formula; space group; functional; ρλ figure of merit along the worst transport axis [×10⁻¹⁶ Ω m²]
CoMn2RuN4; P1; r2SCAN; 43.6
tetragonal NaSr2; I4/mmm; r2SCAN; 22.8